Computed values

We ran r2SCAN meta-GGA on Be4HgZnP4 [P-4m2] and found that its density is 4.45 g/cm³, its energy above competing phases is 94 meV/atom and its cohesive energy is 3.27 eV/atom.

When Cu3InO6 [R-3m] is calculated with r2SCAN meta-GGA, the density is 6.35 g/cm³, the energy above competing phases is 128 meV/atom, the cohesive energy is 3.92 eV/atom and the states at Fermi level is 0.24 per eV per atom.

When Mg2HfO4 [Imma] (no spin) is calculated with r2SCAN meta-GGA, the density is 5.90 g/cm³ and the cohesive energy is 6.28 eV/atom.

We ran r2SCAN+rVV10 on NbNi3Se5 [P-3] and found that its density is 6.96 g/cm³, its energy above competing phases is 41 meV/atom, its cohesive energy is 4.44 eV/atom and its states at Fermi level is 0.40 per eV per atom.

We ran r2SCAN meta-GGA on Ba2NiGe2P5 [P21/c] and found that its density is 4.42 g/cm³, its energy above competing phases is 66 meV/atom, its cohesive energy is 4.01 eV/atom and its states at Fermi level is 0.19 per eV per atom.

We ran r2SCAN+rVV10 on SnMoO5 [P-1] and found that its density is 5.77 g/cm³, its energy above competing phases is 25 meV/atom and its cohesive energy is 5.40 eV/atom.

When Ti2VO6 [P2_1/c] is calculated with r2SCAN+U, the density is 4.41 g/cm³ and the energy above competing phases is 18 meV/atom.

We ran r2SCAN+U on Li22Co11O20F4 [C2] and found that its density is 3.89 g/cm³ and its energy above competing phases is 69 meV/atom.

We ran r2SCAN+rVV10 on ZnAl2SnO5 [C2/m] and found that its density is 5.18 g/cm³, its energy above competing phases is 127 meV/atom and its cohesive energy is 5.48 eV/atom.

We ran r2SCAN meta-GGA on Ba4Be4Si19 [P4_2mc] and found that its density is 3.46 g/cm³, its energy above competing phases is 3 meV/atom and its cohesive energy is 4.36 eV/atom.

When ZnBe3O4 [I-42m] is calculated with r2SCAN meta-GGA, the density is 4.10 g/cm³, the energy above competing phases is 83 meV/atom and the cohesive energy is 5.59 eV/atom.

We ran r2SCAN meta-GGA on GaZrTaN4 [Pnma] (no spin) and found that its density is 7.76 g/cm³ and its cohesive energy is 6.21 eV/atom.